Calculated properties

r2SCAN meta-GGA run on a-InGaZnO (In:Ga:Zn = 3:2:1), O atom (bonded to 2 In and 2 Ga; 2.64 Å from the defect) at interstitial H (charge -1; as a hydroxyl; nearest metals Zn at 2.3 Å, Ga at 2.5 Å, In at 2.7 Å, In at 2.7 Å and In at 2.7 Å) (remark: not checked against measurements; a learned potential made the glass; it may ionize in a larger cell; metals trap two of the electrons, and in HSE06 such forms are almost never as stable as charge +1; includes a lasting rearrangement of the glass; without the cell's charged background, about 0.2 eV higher per unit of positive charge; with the core hole its sign may differ) finished: initial-state O 1s binding-energy shift (relative to its element's mean in the defect-free film) = 0.45 eV, initial-state O 1s binding-energy shift (relative to the same atom without the defect) = 0.07 eV
RPBE//rev-vdW-DF2 run on SiH(CH3)3 adsorbed on Ru(0001) (remark: the same calculation in rev-vdW-DF2 missed its lab check) finished: adsorption energy (negative if bound) = 0.35 eV, formation energy (against CH4(g), SiH4(g) and H2(g)) = 1.34 eV
HSE06 on r2SCAN geometries run on reduced-density amorphous InGaZnO₄ (ρ = 4.75 g cm⁻³), Ga atom (neighbours O at 1.83, 1.86, 1.86 and 1.86 Å; nearest metal In at 2.99 Å; 4.88 Å from the defect) at an O vacancy (charge +1; the missing O was bonded to 2 In and 1 Ga; nearest metals In at 1.8 Å, Ga at 2.0 Å, Zn at 3.0 Å, In at 3.1 Å and Ga at 3.4 Å) (remark: a learned potential made the glass; this form is never the stable one in HSE06) finished: net s spin on the atom (in its PAW sphere) = 0.001 electrons, net p spin on the atom (in its PAW sphere) = 0.002 electrons, net d spin on the atom (in its PAW sphere) = 0.001 electrons
r2SCAN+rVV10 run on one Zn atom on free-standing pristine monolayer h-BN, where it lands (remark: this method missed its lab check) finished: distance from the sheet's mid-plane = 3.24 Å